Relaxed structures from a DFT study of HF adsorbed on Si-terminated Mo3Si(110) precovered with 17.7 F per nm²

They can include metastable forms and reference structures, such as a clean host or a free molecule. Learned potentials proposed many of the starting structures, and made any amorphous part.

A slab (F25HMo48Si24), relaxed in rev-vdW-DF2 with the first 32 atoms held:
98
Lattice="11.9807 0 0 -3.9936 11.2955 0 0 0 25" pbc="T T F"
Si 5.99 0 6
Si 9.984 1.412 6
Si 1.997 2.824 6
Si 5.99 4.236 6
Si -1.997 5.648 6
Si 1.997 7.06 6
Si 5.99 8.472 6
Si -1.997 9.884 6
Mo 0.499 0.706 6.865
Mo 3.494 0.706 6.865
Mo -0.499 3.53 6.865
Mo 8.486 3.53 6.865
Mo 4.493 6.354 6.865
Mo 7.488 6.354 6.865
Mo 0.499 9.178 6.865
Mo 3.494 9.178 6.865
Mo 7.987 0.706 7.729
Mo 5.99 2.118 7.729
Mo 3.994 3.53 7.729
Mo 1.997 4.942 7.729
Mo 0 6.354 7.729
Mo -1.997 7.766 7.729
Mo 7.987 9.178 7.729
Mo 5.99 10.589 7.729
Mo 1.498 2.118 8.594
Mo 10.483 2.118 8.594
Mo 6.489 4.942 8.594
Mo 9.485 4.942 8.594
Mo 2.496 7.766 8.594
Mo 5.491 7.766 8.594
Mo -1.498 10.589 8.594
Mo 1.498 10.589 8.594
Si 4 1.431 9.419
Si 7.971 2.812 9.418
Si 0.008 4.255 9.418
Si 3.978 5.635 9.418
Si 7.994 7.079 9.418
Si -0.016 8.459 9.417
Si 4.001 9.903 9.418
Si 7.971 11.282 9.419
Mo 9.457 0.638 10.392
Mo 6.545 0.756 10.393
Mo 5.463 3.462 10.393
Mo 2.551 3.578 10.393
Mo 1.47 6.285 10.392
Mo -1.443 6.402 10.39
Mo -2.524 9.11 10.391
Mo 6.543 9.226 10.392
Mo 1.99 0.659 11.084
Mo 0.041 2.139 11.081
Mo 9.978 3.483 11.08
Mo 8.03 4.963 11.084
Mo 5.985 6.306 11.08
Mo 4.035 7.785 11.085
Mo 1.993 9.134 11.078
Mo 0.043 10.611 11.081
Mo 4.359 1.951 11.98
Mo 7.604 2.3 11.98
Mo 0.366 4.774 11.98
Mo 3.61 5.122 11.981
Mo 8.354 7.599 11.98
Mo -0.384 7.944 11.974
Mo 4.36 10.422 11.98
Mo 7.599 10.77 11.98
Si 10.222 2.025 13.224
Si 1.496 2.391 13.224
Si 6.23 4.848 13.223
Si 9.481 5.224 13.232
Si 2.244 7.66 13.212
Si 5.482 8.041 13.229
Si -1.771 10.503 13.222
Si 1.498 10.87 13.216
F 10.595 0.428 13.683
F 3.127 2.572 13.685
F 6.606 3.252 13.685
F -0.867 5.399 13.681
F 2.61 6.067 13.691
F 7.114 8.218 13.68
F -1.384 8.905 13.667
F 3.125 11.044 13.687
F 5.194 1.145 13.833
F 8.639 1.778 13.83
F 1.198 3.964 13.829
F 4.647 4.599 13.829
F 9.187 6.798 13.832
F 0.657 7.428 13.817
F 5.191 9.617 13.833
F -3.348 10.249 13.835
F 1.031 1.598 14.53
F 10.812 2.729 14.529
F 9.017 4.429 14.534
F 6.816 5.555 14.528
F 5.018 7.252 14.537
F 2.816 8.377 14.522
F -1.167 11.191 14.533
F 1.043 10.095 14.555
H 0.113 9.207 16.036
F -0.416 8.598 16.512

A slab (F25HMo48Si24), relaxed in rev-vdW-DF2 with the first 32 atoms held:
98
Lattice="11.9807 0 0 -3.9936 11.2955 0 0 0 25" pbc="T T F"
Si 5.99 0 6
Si 9.984 1.412 6
Si 1.997 2.824 6
Si 5.99 4.236 6
Si -1.997 5.648 6
Si 1.997 7.06 6
Si 5.99 8.472 6
Si -1.997 9.884 6
Mo 0.499 0.706 6.865
Mo 3.494 0.706 6.865
Mo -0.499 3.53 6.865
Mo 8.486 3.53 6.865
Mo 4.493 6.354 6.865
Mo 7.488 6.354 6.865
Mo 0.499 9.178 6.865
Mo 3.494 9.178 6.865
Mo 7.987 0.706 7.729
Mo 5.99 2.118 7.729
Mo 3.994 3.53 7.729
Mo 1.997 4.942 7.729
Mo 0 6.354 7.729
Mo -1.997 7.766 7.729
Mo 7.987 9.178 7.729
Mo 5.99 10.589 7.729
Mo 1.498 2.118 8.594
Mo 10.483 2.118 8.594
Mo 6.489 4.942 8.594
Mo 9.485 4.942 8.594
Mo 2.496 7.766 8.594
Mo 5.491 7.766 8.594
Mo -1.498 10.589 8.594
Mo 1.498 10.589 8.594
Si 4 1.431 9.418
Si 7.971 2.811 9.418
Si 0.007 4.255 9.418
Si 3.978 5.635 9.419
Si 7.994 7.079 9.417
Si -0.015 8.458 9.418
Si 4.001 9.903 9.418
Si 7.971 11.282 9.418
Mo 9.457 0.639 10.392
Mo 6.544 0.755 10.392
Mo 5.462 3.461 10.393
Mo 2.551 3.579 10.393
Mo 1.47 6.286 10.393
Mo -1.442 6.403 10.392
Mo -2.523 9.11 10.39
Mo 6.544 9.228 10.391
Mo 1.991 0.659 11.083
Mo 0.043 2.138 11.08
Mo 9.979 3.485 11.085
Mo 8.026 4.96 11.079
Mo 5.984 6.306 11.081
Mo 4.036 7.787 11.084
Mo 1.991 9.133 11.08
Mo 0.042 10.61 11.081
Mo 4.36 1.948 11.98
Mo 7.602 2.299 11.98
Mo 0.367 4.773 11.981
Mo 3.608 5.123 11.981
Mo 8.357 7.599 11.974
Mo -0.385 7.947 11.98
Mo 4.36 10.425 11.98
Mo 7.602 10.77 11.98
Si 10.221 2.033 13.228
Si 1.5 2.394 13.222
Si 6.227 4.848 13.217
Si 9.499 5.214 13.213
Si 2.239 7.674 13.223
Si 5.481 8.052 13.221
Si -1.764 10.497 13.23
Si 1.498 10.866 13.223
F 10.598 0.435 13.68
F 3.13 2.573 13.685
F 6.605 3.256 13.688
F -0.858 5.401 13.69
F 2.611 6.077 13.686
F 7.117 8.221 13.666
F -1.385 8.9 13.681
F 3.128 11.047 13.683
F 5.197 1.146 13.83
F 8.638 1.782 13.832
F 1.206 3.969 13.829
F 4.647 4.605 13.834
F 9.189 6.788 13.818
F 0.656 7.431 13.829
F 5.196 9.623 13.834
F -3.346 10.25 13.831
F 1.029 1.605 14.527
F 10.811 2.735 14.534
F 9.015 4.435 14.523
F 5.034 7.253 14.533
F 2.831 8.378 14.528
F 1.031 10.076 14.529
F -1.169 11.202 14.533
F 6.807 5.537 14.555
H 7.326 6.743 16.03
F 7.718 7.453 16.5

A slab (F25HMo48Si24), relaxed in rev-vdW-DF2 with the first 32 atoms held:
98
Lattice="11.9807 0 0 -3.9936 11.2955 0 0 0 25" pbc="T T F"
Si 5.99 0 6
Si 9.984 1.412 6
Si 1.997 2.824 6
Si 5.99 4.236 6
Si -1.997 5.648 6
Si 1.997 7.06 6
Si 5.99 8.472 6
Si -1.997 9.884 6
Mo 0.499 0.706 6.865
Mo 3.494 0.706 6.865
Mo -0.499 3.53 6.865
Mo 8.486 3.53 6.865
Mo 4.493 6.354 6.865
Mo 7.488 6.354 6.865
Mo 0.499 9.178 6.865
Mo 3.494 9.178 6.865
Mo 7.987 0.706 7.729
Mo 5.99 2.118 7.729
Mo 3.994 3.53 7.729
Mo 1.997 4.942 7.729
Mo 0 6.354 7.729
Mo -1.997 7.766 7.729
Mo 7.987 9.178 7.729
Mo 5.99 10.589 7.729
Mo 1.498 2.118 8.594
Mo 10.483 2.118 8.594
Mo 6.489 4.942 8.594
Mo 9.485 4.942 8.594
Mo 2.496 7.766 8.594
Mo 5.491 7.766 8.594
Mo -1.498 10.589 8.594
Mo 1.498 10.589 8.594
Si 4.001 1.431 9.418
Si 7.971 2.811 9.417
Si 0.008 4.255 9.418
Si 3.978 5.634 9.418
Si 7.994 7.079 9.419
Si -0.016 8.459 9.418
Si 4.002 9.903 9.418
Si 7.971 11.282 9.418
Mo 9.457 0.637 10.392
Mo 6.544 0.754 10.39
Mo 5.463 3.462 10.392
Mo 2.549 3.578 10.392
Mo 1.469 6.286 10.392
Mo -1.442 6.404 10.393
Mo -2.524 9.11 10.393
Mo 6.544 9.226 10.393
Mo 1.992 0.659 11.08
Mo 0.04 2.137 11.085
Mo 9.98 3.487 11.077
Mo 8.03 4.963 11.081
Mo 5.984 6.307 11.085
Mo 4.033 7.786 11.08
Mo 1.991 9.131 11.08
Mo 0.043 10.61 11.084
Mo 4.361 1.95 11.98
Mo 7.603 2.296 11.973
Mo 0.367 4.774 11.98
Mo 3.606 5.121 11.98
Mo 8.353 7.598 11.981
Mo -0.383 7.947 11.98
Mo 4.36 10.421 11.98
Mo 7.604 10.77 11.981
Si 10.235 2.008 13.21
Si 1.491 2.391 13.228
Si 6.218 4.854 13.223
Si 9.486 5.218 13.218
Si 2.236 7.671 13.223
Si 5.493 8.036 13.223
Si -1.755 10.494 13.222
Si 1.496 10.87 13.231
F 10.598 0.416 13.692
F 3.122 2.569 13.681
F 6.604 3.256 13.668
F -0.868 5.393 13.688
F 2.608 6.074 13.684
F 7.123 8.218 13.687
F -1.381 8.897 13.686
F 3.128 11.045 13.682
F 5.196 1.149 13.831
F 8.646 1.778 13.813
F 1.199 3.967 13.832
F 4.641 4.6 13.834
F 9.189 6.789 13.834
F 0.652 7.425 13.83
F 5.193 9.609 13.828
F -3.338 10.246 13.828
F 1.026 1.602 14.536
F 10.804 2.727 14.52
F 6.82 5.542 14.534
F 5.025 7.244 14.529
F 2.825 8.375 14.529
F 1.03 10.075 14.534
F -1.169 11.201 14.528
F 9.029 4.443 14.556
H 8.138 3.485 16.039
F 7.612 2.863 16.501

A slab (F25HMo48Si24), relaxed in rev-vdW-DF2 with the first 32 atoms held:
98
Lattice="11.9807 0 0 -3.9936 11.2955 0 0 0 25" pbc="T T F"
Si 5.99 0 6
Si 9.984 1.412 6
Si 1.997 2.824 6
Si 5.99 4.236 6
Si -1.997 5.648 6
Si 1.997 7.06 6
Si 5.99 8.472 6
Si -1.997 9.884 6
Mo 0.499 0.706 6.865
Mo 3.494 0.706 6.865
Mo -0.499 3.53 6.865
Mo 8.486 3.53 6.865
Mo 4.493 6.354 6.865
Mo 7.488 6.354 6.865
Mo 0.499 9.178 6.865
Mo 3.494 9.178 6.865
Mo 7.987 0.706 7.729
Mo 5.99 2.118 7.729
Mo 3.994 3.53 7.729
Mo 1.997 4.942 7.729
Mo 0 6.354 7.729
Mo -1.997 7.766 7.729
Mo 7.987 9.178 7.729
Mo 5.99 10.589 7.729
Mo 1.498 2.118 8.594
Mo 10.483 2.118 8.594
Mo 6.489 4.942 8.594
Mo 9.485 4.942 8.594
Mo 2.496 7.766 8.594
Mo 5.491 7.766 8.594
Mo -1.498 10.589 8.594
Mo 1.498 10.589 8.594
Si 4.001 1.431 9.418
Si 7.971 2.811 9.418
Si 0.006 4.255 9.418
Si 3.978 5.634 9.418
Si 7.994 7.079 9.419
Si -0.016 8.459 9.419
Si 4.001 9.903 9.417
Si 7.972 11.282 9.418
Mo 9.458 0.638 10.39
Mo 6.544 0.756 10.392
Mo 5.463 3.464 10.392
Mo 2.551 3.579 10.392
Mo 1.468 6.285 10.393
Mo -1.443 6.403 10.393
Mo -2.523 9.11 10.393
Mo 6.545 9.226 10.392
Mo 1.991 0.661 11.08
Mo 0.042 2.139 11.08
Mo 9.978 3.482 11.083
Mo 8.03 4.962 11.08
Mo 5.986 6.309 11.085
Mo 4.032 7.784 11.078
Mo 1.991 9.13 11.082
Mo 0.042 10.611 11.084
Mo 4.361 1.952 11.98
Mo 7.602 2.299 11.98
Mo 0.367 4.772 11.98
Mo 3.608 5.123 11.98
Mo 8.355 7.597 11.981
Mo -0.386 7.947 11.981
Mo 4.363 10.421 11.974
Mo 7.603 10.771 11.98
Si 10.217 2.026 13.231
Si 1.499 2.395 13.223
Si 6.228 4.858 13.229
Si 9.488 5.218 13.223
Si 2.234 7.672 13.217
Si 5.51 8.038 13.211
Si -1.753 10.499 13.223
Si 1.49 10.875 13.222
F 10.597 0.43 13.681
F 3.13 2.576 13.684
F 6.605 3.261 13.68
F -0.863 5.396 13.686
F 2.612 6.08 13.688
F 7.132 8.225 13.692
F -1.381 8.901 13.686
F 3.125 11.043 13.669
F 5.197 1.151 13.834
F 8.635 1.779 13.831
F 1.204 3.97 13.83
F 4.645 4.608 13.833
F 9.195 6.793 13.829
F 0.654 7.429 13.833
F 5.198 9.612 13.815
F -3.336 10.257 13.828
F 1.032 1.604 14.529
F 10.812 2.731 14.534
F 9.016 4.429 14.528
F 6.817 5.559 14.536
F 5.022 7.261 14.521
F 1.041 10.078 14.534
F -1.162 11.203 14.529
F 2.813 8.36 14.555
H 3.388 9.51 16.035
F 3.795 10.206 16.512
